Calculated properties

CaMg₃H₄N₄ (P2, no. 3) by r²SCAN+rVV10 -> average electron effective mass 0.32 m_e
Na₂TlPSe₄ (I4̄2m, no. 121) by DFT-PBEsol -> average electron effective mass 0.88 m_e
Pb₄Mg₃Se₂Te₅ (R3m, no. 160) by AK13 -> average electron effective mass 0.99 m_e
Li3PSe4 (P-43m) by DFT-r2SCAN -> average electron effective mass 0.72 m_e
InAlPSb (P222₁, no. 17) by DFT (LDA) -> average electron effective mass 0.08 m_e
BaSr₂La₃N₃O₃ (Cm, no. 8) by vdW-DF2 (remark: doubtful) -> average electron effective mass 0.67 m_e
PbNb₂O₆ (C2/m, no. 12) by DFT-r2SCAN -> average electron effective mass 1.01 m_e
Sr6Bi3IBr2 (C2/m) by DFT-r2SCAN -> average electron effective mass 0.21 m_e
RbAlGeBr₆ (P312, no. 149) by MS0 (remark: doubtful) -> average electron effective mass 1.06 m_e
BaGe₂O₅ (C2/c, no. 15) by DFT-PBEsol -> average electron effective mass 0.34 m_e
CaZn4S5 (I-4m2) by DFT-PBEsol -> average electron effective mass 0.20 m_e
Cs2InGaSe4 (C2) by DFT-HSE06 -> average electron effective mass 0.29 m_e